Computed values

Compound  Symmetry  Method  Theoretical G0W0 quasiparticle gap used in the ionisation rate calculation [eV]  Onset of fast hole impact ionization (II) in one-shot GW [eV]  hot-electron lifetime 15 eV above the conduction band edge (G0W0) [fs]
Ra3Sn2O5S2  I4/mmm  G0W0 from r2SCAN  1.75  5.1  2.26